Task: estimate the r²SCAN result for AuCu2GaLu4 (R-3m) (on the lattice of Sc4AuCu2Ga).
Answer: average nearest-neighbor distance ⟨d_NN⟩ 2.824 angstrom and mean first-shell distance ⟨R⟩ for the Lu site 2.985 angstrom

Q: What does r²SCAN give for IrPd3 (Pm-3m) (on the lattice of IrRh3)?
A: The average nearest-neighbor distance ⟨d_NN⟩ is 2.698 angstrom and the average of the 12 shortest interatomic distances from the Pd site is 2.698 angstrom.